Computed values

* amorphous SiO2 with a free OH coverage of 1.4 per nm², ligand transfer O* + SOF2 → O-SOF* + F*, which hands F to a top Si atom (originally bonded to 4 O), periodic surface cell, 1.45 nm² in area: transition-state theory on ωB97M-V//r2SCAN+rVV10 (remark: not checked against measurements; one patch of a glass that a learned potential made; the site is in a strained three-membered ring; the surface is metastable, as it has a lower form) log10 of the gas-surface reaction rate per open site in s⁻¹ at 1 Torr and 150 °C, gas phase as the initial state -12.0, log10 of the gas-surface reaction rate per open site in s⁻¹ at 1 Torr and 250 °C, gas phase as the initial state -9.6, log10 of the gas-surface reaction rate per open site in s⁻¹ at 1 Torr and 350 °C, gas phase as the initial state -7.9, log10 of the surface reaction rate constant in s⁻¹ at 150 °C, from the adsorbed state -5.8, log10 of the surface reaction rate constant in s⁻¹ at 250 °C, from the adsorbed state -2.4, log10 of the surface reaction rate constant in s⁻¹ at 350 °C, from the adsorbed state -0.1